Calculated properties

revPBE run on (110) tetragonal YScN2 surface (P4/mmm, tetragonal), thickness t = 14.2 Å (remark: doubtful: the gap is so narrow that the bands may be crossed or inverted) finished: computed band gap = 0.14 eV